formula  space group  system  experimental value  theory  result
antiperovskite Mn$_4$N  -  -  saturation moment per atom 0.234 μB (4.2 K, ferromagnetic component, neutron diffraction)  LDA  net spin moment 2.2 μB per atom
RhZnScO$_4$  Imma, orthorhombic  Ru at the Rh position, 1 out of 4  -  PBEsol  total magnetic moment per cell 1 Bohr magnetons; largest local magnetic moment (spin contribution) 0.581 Bohr magnetons
SnInAu$_2$  -  film with its surfaces parallel to the (100) planes, t$_{film}$ ≈ 8 Å, surface ∥ parent {11-20}_hex, Sb replacing the outermost In  -  r2SCAN  workfunction 4.7 eV
ordered Sn$_{0.5}$Ge$_{0.5}$Se$_{0.5}$Te$_{0.5}$  Pm, monoclinic  two-dimensional crystal, 1-layer-thick film  -  r2SCAN+rVV10  energy of cleavage 0.5 J/m2